Crystal & Case & Functional & Remark & Absolute IR intensity A per cell (E-field perpendicular to the surface) [km/mol] \\
\hline
α-cristobalite SiO$_{2}$(101) surface with 4.9 single silanol groups per nm² & band of the antisymmetric B-Cl stretch of Cl bonded to B (mixed with the skeletal bend at B bonded to two Cl and O; one mode per cell) at the reacting site after the step O-H* + BCl3 → O-BCl2* + HCl, 1.6 nm² surface cell & GGA-PBEsol & not checked against measurements; the product may have lower forms & 20 \\